Cu [Fm-3m], Al-F pair (Al on Cu's site and F on Cu's site), 108-site supercell, 4.05 Å apart, on lattice sites 3.57 Å apart, sharing no host neighbours / RPBE on rescaled r²SCAN geometries (remark: the same calculation in r2SCAN missed its lab check on indium's pairs in Cu and Ag) / pair binding energy (positive when binding is favorable): 0.043 eV
one Bi adatom on free-standing monolayer 1H-MoS2 with one Mo replaced by Nb / HSE06+rVV10 on r²SCAN+rVV10 geometries (remark: the same calculation in r2SCAN+rVV10 missed its lab check) / binding energy at the most stable site, relative to the free atom (positive = bound): 1.62 eV / energy at the top of the pass-through barrier, relative to the atom far from the sheet: 6.42 eV / ΔE at the most stable site, relative to an adatom on the defect-free sheet: -1.25 eV / energy at the top of the pass-through path measured from the adatom state on the pristine monolayer: 6.78 eV